DFT results

According to HSE06, interstitial Al in cubic Y2O3 in Ia-3 (remark: a lower state may be missing; the carriers may be the host's own; a charge may not be stable; the host's gap may be too narrow; this method missed its lab check) has a (0/−1) thermodynamic transition level above the valence band edge of 5.09 eV and a (0/−1) thermodynamic transition level below the conduction band edge of 0.56 eV.